Simulation summary

According to MACE-MPA-0 (machine-learned potential), As₂BaGa₂Sr (space group Pm, monoclinic) has a bulk modulus of 44 GPa.
At the DFT-PBEsol level, BInP₂ (space group P4̄m2, tetragonal) shows a bulk modulus of 101 GPa.
According to SevenNet-l3i5 (machine-learned potential), Co₃Si₄V (space group R3, rhombohedral) has a bulk modulus of 195 GPa.
According to WC, fluorite-type PtAl2 (space group Fm-3m) has a bulk modulus of 130 GPa.
At the AM05 level, AuPt₃ (space group Pm3̄m, cubic) shows a bulk modulus of 249 GPa.
According to PET-OMAD-S (machine-learned potential), Ag₁₂AuIn₃ (space group Pmmm, orthorhombic) has a bulk modulus of 103 GPa.
At the SevenNet-l3i5+D3(BJ) (machine-learned potential) level, Y3AlO6 (space group R3) shows a bulk modulus of 145 GPa.
According to DFT-PBEsol, anti-Ruddlesden–Popper As₂Ca₄O has a bulk modulus of 62 GPa.
At the r²SCAN+rVV10 level, Sc2InGaN4 (space group Cmmm) shows a bulk modulus of 205 GPa.
At the DFT-PBE level, NbAg (space group Cmmm) shows a bulk modulus of 137 GPa.
At the PET-OMat-S (machine-learned potential) level, AuCu₄Pd₃ (space group Pmm2, orthorhombic) shows a bulk modulus of 151 GPa.
At the MACE-MPA-0 (machine-learned potential) level, B3P2Sb (space group Imm2) shows a bulk modulus of 140 GPa.
At the DFT-PBE level, As₂Ga₃P (space group I4̄m2, tetragonal) shows a bulk modulus of 66 GPa.
At the PET-OMAD-S (machine-learned potential) level, C₃TaWZr (space group P3m1, trigonal) shows a bulk modulus of 294 GPa.
According to SevenNet-l3i5 (machine-learned potential), O₄RuV (space group P4̄2₁m, tetragonal) (remark: doubtful: it relaxed to a cell whose proportions differ from the given one's by over 8%) has a bulk modulus of 208 GPa.
According to DFT-PBEsol, ordered Ta₀.₅Nb₀.₅Si (space group Immm, orthorhombic) has a bulk modulus of 185 GPa.
At the PET-OMat-S (machine-learned potential) level, IrPdSi₂ (space group Pmc2₁, orthorhombic) shows a bulk modulus of 177 GPa.
According to DFT-PBEsol, AsLa (space group P6₃/mmc, hexagonal) (from an initial WZ structure) has a bulk modulus of 58 GPa. When AsLa (Fm-3m) is measured, the bulk modulus is 92 GPa.
At the PET-OMat-S (machine-learned potential) level, HfZrSi8C10 (space group Cm) shows a bulk modulus of 186 GPa.
According to PET-OMat-S (machine-learned potential), AlC₂CuMn₆ (space group P4/mmm, tetragonal) has a bulk modulus of 131 GPa.
At the PET-OMat-S (machine-learned potential) level, Ba₂FeMnO₆ (space group P4/mmm, tetragonal) shows a bulk modulus of 114 GPa.
According to PET-OMat-S (machine-learned potential), Ag₃Al₅ (space group Amm2, orthorhombic) has a bulk modulus of 79 GPa.
According to EAM (force field), Ag₃Co (space group Pmm2, orthorhombic) has a bulk modulus of 117 GPa.
At the PET-MAD-S 1.6 (machine-learned potential) level, Al₂As₃In (space group P3m1, trigonal) shows a bulk modulus of 64 GPa.
According to MACE-MPA-0 (machine-learned potential), AlBiO₆Sr₂ (space group P4/mmm, tetragonal) has a bulk modulus of 127 GPa.
According to MACE-MPA-0 (machine-learned potential), PtIn2 (space group Fm-3m) has a bulk modulus of 82 GPa.
According to PET-OMat-S (machine-learned potential), Co₂Mo (space group Fd3̄m, cubic) has a bulk modulus of 200 GPa.
At the PET-MAD-S 1.6 (machine-learned potential) level, FNZr (space group F4̄3m, cubic) shows a bulk modulus of 215 GPa.
According to MACE-MPA-0 (machine-learned potential), CaFe₂O₆Ti (space group R3, rhombohedral) has a bulk modulus of 155 GPa.
According to WC, ordered Sn₀.₅Ge₀.₅ (space group P6₃/mmc, hexagonal) has a bulk modulus of 54 GPa.
According to DFT (LDA), ordered InAs₀.₇₅P₀.₂₅ (space group P4̄3m, cubic) has a bulk modulus of 62 GPa.
At the SevenNet-l3i5 (machine-learned potential) level, In3As2Sb (space group P3m1) shows a bulk modulus of 43 GPa.